Computed values

Task: estimate the HSE06 result for the (100) surface of Ruddlesden-Popper Ba2SnO4 [I4/mmm] (6.2 Å film).
Answer: specific surface energy 0.95 J/m²

Q: What does LDA give for CaLaGaSi [#38]?
A: The electronic DOS in a window of about ±0.4 eV centered on the Fermi energy is 0.548 states/eV per atom.

Q: What does optB88-vdW give for nickel(II) telluride(100) [#87] (13.6 Å thick)?
A: The electronic DOS in a window of about ±0.2 eV centered on the Fermi energy is 0.561 states/eV per atom.

Q: What does HSE06 give for Na₃LiB₄C₄ [#187]?
A: The elastic modulus C33 is 224.7 GPa, the elastic modulus C44 is 43.53 GPa, the Γ-point frequency of the computational cell's topmost phonon branch is 1131 1/cm and the ν_H is 0.194.